Calculated properties

Li4SrEuPb2 in R-3m, no. 166
functional: DFT-r2SCAN
V/N: 23.2 A^3/atom